Simulation summary

At the r2SCAN+U level, MnCr2V3(PO4)6 [P1] shows a largest spin moment within a sphere of 4.07 μB. At the r²SCAN level, YRu2IrB [P4/mmm] shows a wavelength (dip in reflectance) of 630 nm and a reflectance (dip in reflectance) of 39 %. According to r2SCAN+rVV10, Li2Hf(OH)6 [R-3] has a nearest neighbours (O–H) of 0.96 Å, a nearest neighbours (Li–O) of 2.04 Å and a nearest neighbours (Hf–O) of 2.06 Å. At the r²SCAN level, Y6Ir5Cu [Immm] shows a colour CIELAB (L*) of 75, a colour CIELAB (a*) of 7, a colour CIELAB (b*) of 16 and a colour CIELAB (C*) of 17. At the r²SCAN level, MgZr3Ti [C2/m] shows an elastic constant (C44) of 35.5 GPa, an elastic constant (C55) of 45.0 GPa, an elastic constant (C66) of 36.2 GPa, an elastic constant (C15) of -1.7 GPa, an elastic constant (C25) of -4.6 GPa and an elastic constant (C35) of 1.7 GPa. According to r²SCAN, CsCl-type YAu has a bulk modulus of 95 GPa. At the r²SCAN level, PdCuZn [P21/m] shows a nearest neighbours (Pd–Zn) of 2.57 Å and a nearest neighbours (Cu–Cu) of 2.58 Å. According to HSE06, Cs2KSr2Cl7 [I4/mmm] has a calculated band gap of 6.09 eV. At the r²SCAN level, Ho3Rh3Ga8 [Immm] shows an elastic constant (C11) of 186 GPa, an elastic constant (C12) of 76.7 GPa, an elastic constant (C13) of 68.9 GPa, an elastic constant (C22) of 156 GPa, an elastic constant (C23) of 79.8 GPa and an elastic constant (C33) of 174 GPa. According to r²SCAN, AuSn3 [I4/mmm] has a plasma frequency of 7.67 eV, a rms Fermi velocity of 13.0 ×10⁵ m/s, a resistivity times mean free path of 11.5 ×10⁻¹⁶ Ω m², a lowest plasma frequency of 3.68 eV, a highest plasma frequency of 9.02 eV and a resistivity times mean free path along best axis of 8.54 ×10⁻¹⁶ Ω m². According to r²SCAN, CaBeAsH [R-3m] has a field gradient Vzz (Be) of 0.023 ×10²¹ V/m², a field gradient's asymmetry (Be) of 0.00, a quadrupole coupling size (Be) of 0.030 MHz, a highest NQR line (Be) of 0.015 MHz, a field gradient Vzz (As) of -6.67 ×10²¹ V/m² and a field gradient's asymmetry (As) of 0.00. At the r²SCAN level, TlV5Se8 [Cm] shows an elastic constant (C11) of 93.4 GPa, an elastic constant (C12) of 31.0 GPa, an elastic constant (C13) of 35.9 GPa, an elastic constant (C22) of 120 GPa, an elastic constant (C23) of 36.6 GPa and an elastic constant (C33) of 91.8 GPa.